DFT results

BSe (space group P-3m1)
functional: DFT (LDA)
remark: doubtful: it includes the strain energy of another functional's geometry
E_f: -0.1 eV atom⁻¹

Cu2SnSb2 (space group R-3m)
functional: DFT-PBEsol
E_f: 0.1 eV atom⁻¹

Ca2In2S5 (space group P-3m1)
functional: PET-MAD-S 1.6+D3(BJ) (machine-learned potential)
E_f: -1.6 eV atom⁻¹

InAsO2 (space group R-3m)
functional: DFT-PBEsol
E_f: -1.1 eV atom⁻¹

La2InGa3Al4 (space group Amm2)
functional: MACE-MPA-0 (machine-learned potential)
E_f: -0.4 eV atom⁻¹

MgScB4 (space group Pmmm), 1/1 SL
functional: DFT-HSE06
remark: doubtful: it includes the strain energy of another functional's geometry
E_f: -0.5 eV atom⁻¹

TiSiN2O (space group Cc)
functional: DFT (LDA)
E_f: -1.9 eV atom⁻¹

Ta2W3Ti4 (space group P-3m1)
functional: AM05
E_f: 0.1 eV atom⁻¹

Ni2AuPb (space group Fm-3m)
functional: BEEF-vdW
E_f: 0.1 eV atom⁻¹

Ga3BP4 (space group Cm)
functional: DFT-r2SCAN
E_f: -0.3 eV atom⁻¹

BaCaCdAs2 (space group Cmc2_1)
functional: DFT-PBEsol
E_f: -1.0 eV atom⁻¹

In4PAs2Sb (space group R3m)
functional: MACE-MPA-0 (machine-learned potential)
E_f: -0.2 eV atom⁻¹

MgZn3STe3 (space group Pm)
functional: DFT-HSE06
E_f: -0.8 eV atom⁻¹

CsK3Cu3Ag (space group Pmm2)
functional: DFT-r2SCAN
E_f: 0.3 eV atom⁻¹

Pd2Au2Al (space group I4/mmm)
functional: DFT-HSE06
remark: doubtful: it includes the strain energy of another functional's geometry
E_f: -0.6 eV atom⁻¹

ZrRu6P4 (space group P-6m2)
functional: DFT-PBEsol
E_f: -0.8 eV atom⁻¹

ZnPbGeO4 (space group Pmc2_1)
functional: DFT-r2SCAN
E_f: -1.1 eV atom⁻¹

La3LuSe4F4 (space group Imm2)
functional: rev-vdW-DF2
remark: doubtful: it includes the strain energy of another functional's geometry
E_f: -2.9 eV atom⁻¹

Ba2SrLa3Ca6 (space group I4mm)
functional: SOGGA
E_f: 0.1 eV atom⁻¹

SrLaAg2Sb2 (space group P-3m1)
functional: DFT-PBEsol
E_f: -0.8 eV atom⁻¹

SnB2TiO6 (space group R-3)
functional: r²SCAN+rVV10
E_f: -2.5 eV atom⁻¹

CrCoPt2 (space group P4/mmm)
functional: DFT-r2SCAN
E_f: -0.2 eV atom⁻¹

AgLiZnTe2 (space group P3m1)
functional: SevenNet-l3i5 (machine-learned potential)
E_f: -0.4 eV atom⁻¹

ZrPd6In (space group P4/mmm)
functional: SCAN
remark: doubtful: it includes the strain energy of another functional's geometry
E_f: -0.7 eV atom⁻¹

Zn2In3AlO8 (space group R-3m)
functional: r²SCAN+rVV10
E_f: -2.0 eV atom⁻¹

Sc3GaO (space group Pm-3m)
functional: DFT (LDA)
E_f: -1.8 eV atom⁻¹

FrCs3I4 (space group Cmmm)
functional: DFT-HSE06
E_f: -1.7 eV atom⁻¹

SnGe4SSe4 (space group R3m)
functional: DFT (LDA)
remark: doubtful: it includes the strain energy of another functional's geometry
E_f: -0.3 eV atom⁻¹

Pb3S2Se (space group C2/c)
functional: DFT (LDA)
E_f: -0.6 eV atom⁻¹

ZnBiInS4 (space group Imma)
functional: PET-MAD-S 1.6+D3(BJ) (machine-learned potential)
E_f: -0.7 eV atom⁻¹

Cu2FeCl4 (space group I-42m)
functional: DFT-HSE06
E_f: -0.9 eV atom⁻¹

Sc2YAlN4 (space group P4mm)
functional: DFT (LDA)
E_f: -1.9 eV atom⁻¹